Compound & Symmetry & Case & Functional & Result \\
\hline
Ga₅P₃Te₃ & Pmm2, No. 25 & - & HSE & calculated bandgap energy 0.3 eV \\
Sr₃Ca₁₂Zn & P4/mmm, No. 123 & - & r²SCAN & average volume of strontium atoms by Bader partitioning 32.7 Å³; average volume of calcium atoms by Bader partitioning 43.2 Å³; average volume of zinc atoms by Bader partitioning 65.2 Å³ \\
La₂Pd₄GaGe₃ & P-4m2, No. 115 & - & r²SCAN & average Bader charge of La 1.61 e; average Bader charge of Pd -0.78 e; average Bader charge of Ga 0.21 e; average Bader charge of Ge -0.10 e \\
Ba₃Pt₄In₂Ga₂ & P-3m1, No. 164 & - & r²SCAN & reflectivity for light of wavelength 450 nm 42 %; reflectivity for light of wavelength 550 nm 62 %; reflectivity for light of wavelength 633 nm 55 %; reflectivity for light of wavelength 650 nm 55 % \\
CaNiAs2 & P4/nmm & - & r²SCAN & Ni NQCC (absolute value) 6.94 MHz; highest NQR transition frequency for Ni 3.47 MHz \\
SrPt₃Al₅ & Cmcm, No. 63 & - & r²SCAN & imaginary part of the interband dielectric function at 0.5 eV 74; imaginary part of the interband dielectric function at 0.75 eV 48; imaginary part of the interband dielectric function at 1 eV 30; imaginary part of the interband dielectric function at 1.25 eV 27; imaginary part of the interband dielectric function at 1.5 eV 23; imaginary part of the interband dielectric function at 2 eV 11 \\
Mg₅CuIn₄ & P4/mmm, No. 123 & - & r²SCAN & reflection dip wavelength λ_dip 480 nm; minimum reflectance of the dip 77 % \\
K₂TiSb₂Se₆ & C2/m, No. 12 & Sb-121 Mossbauer data & r2SCAN+rVV10 & Sb Mössbauer shift δ (w.r.t. InSb) -7.25 mm/s; quadrupole coupling eQV_zz at the Sb site -0.84 mm/s; principal component of the electric field gradient at the antimony site 1.92 ×10²¹ V/m²; antimony electric field gradient (EFG) asymmetry parameter 0.16 \\
SrIn₃Ga & I4mm, No. 107 & - & r²SCAN & In 5s orbital occupancy per atom 1.1; DOS-weighted average of E − E_F over occupied In 5s states -5.83 eV; In 5p orbital occupancy per atom 2.2; DOS-weighted average of E − E_F over occupied In 5p states -3.26 eV; Ga 4s orbital occupancy per atom 1.1; DOS-weighted average of E − E_F over occupied Ga 4s states -6.84 eV \\
Zr₂RuSi₂ & P4/mbm, No. 127 & - & r²SCAN & Si–Si nearest-neighbor distance 2.43 Å; first-neighbor distance r(Ru–Si) 2.46 Å; first-neighbor distance r(Zr–Si) 2.69 Å \\
MgAu₈Ge₂ & C2/m, No. 12 & - & r²SCAN & Ge NQCC (absolute value) 25.3 MHz; highest NQR transition frequency for Ge 4.21 MHz \\
Co₃Pd & P6₃/mmc, No. 194 & - & r²SCAN & J_s 1.46 T; electron spin polarisation at ε_F -38 % \\